Task: estimate the r2SCAN meta-GGA result for Cd₂SnS₃ in Immm.
Answer: mean density of states in a window of roughly ±0.4 eV centred on EF 0.091 states/eV per atom, Voigt–Reuss–Hill shear modulus 32.33 GPa, isotropic Young's modulus in the Voigt–Reuss–Hill (VRH) scheme 84.27 GPa, maximum phonon frequency at Γ (simulation cell) 254.2 cm-1, Poisson's ratio νH in the Hill approximation 0.303 and longitudinal sound velocity vl (polycrystalline) 4.517 km s⁻¹

Task: estimate the DFT (PBEsol) result for GdYBi in I4/mmm.
Answer: mean density of states in a window of roughly ±0.4 eV centred on EF 1.145 states/eV per atom, spin polarization ratio near the Fermi energy -20.79 %, maximum phonon frequency at Γ (simulation cell) 143.1 cm-1 and maximum site-projected spin moment 7.409 μB

Task: estimate the r2SCAN+SOC result for LuPtP in Amm2.
Answer: mean density of states in a window of roughly ±0.4 eV centred on EF 0.335 states/eV per atom

Task: estimate the r2SCAN meta-GGA result for SrCa3Ag6In2 in Pm.
Answer: mean density of states in a window of roughly ±0.4 eV centred on EF 0.500 states/eV per atom, maximum phonon frequency at Γ (simulation cell) 175.8 cm-1 and ΔE_mix vs. Cm Sr₂Ag₃In and Cm Ca₂Ag₃In 4.035 meV atom⁻¹

Q: What does r2SCAN+D3(BJ)-ATM give for TaVIr₆Al₄ in I4/mmm?
A: The mean density of states in a window of roughly ±0.4 eV centred on EF is 0.348 states/eV per atom and the ΔE_mix vs. P4/mmm TaIr₃Al₂ and P4/mmm VIr₃Al₂ is -4.777 meV atom⁻¹.

Q: What does DFT-LDA give for ZrTiTe4 in P2/m?
A: The mean density of states in a window of roughly ±0.4 eV centred on EF is 0.494 states/eV per atom.

Task: estimate the DFT (PBEsol) result for Hf₂VIrO₈ in Cmm2.
Answer: mean density of states in a window of roughly ±0.4 eV centred on EF 0.196 states/eV per atom, Voigt–Reuss–Hill shear modulus 92.97 GPa, isotropic Young's modulus in the Voigt–Reuss–Hill (VRH) scheme 247.3 GPa, Poisson's ratio νH in the Hill approximation 0.330, longitudinal sound velocity vl (polycrystalline) 6.392 km s⁻¹ and isotropic aggregate VS 3.220 km s⁻¹

Q: What does HSE06 hybrid DFT give for Ca2AlSn3Ge4 in Cm?
A: The mean density of states in a window of roughly ±0.4 eV centred on EF is 0.172 states/eV per atom.

Task: estimate the r2SCAN meta-GGA result for BaAu₅ in P6/mmm.
Answer: mean density of states in a window of roughly ±0.4 eV centred on EF 0.392 states/eV per atom and maximum phonon frequency at Γ (simulation cell) 163.3 cm-1

Task: estimate the r2SCAN+SOC result for Ca8SnGeP2 in I4/mmm.
Answer: mean density of states in a window of roughly ±0.4 eV centred on EF 0.361 states/eV per atom

Q: What does r2SCAN meta-GGA give for CoCu4 in C2/m?
A: The mean density of states in a window of roughly ±0.4 eV centred on EF is 0.407 states/eV per atom, the spin polarization ratio near the Fermi energy is -32.81 % and the maximum site-projected spin moment is 1.948 μB.

Q: What does PBEsol+SOC give for Mn₂PtNi₉ in P-3m1?
A: The mean density of states in a window of roughly ±0.4 eV centred on EF is 1.289 states/eV per atom, the maximum site-projected spin moment is 3.337 μB and the largest magnitude of the atomic orbital moment μL is 0.113 μB.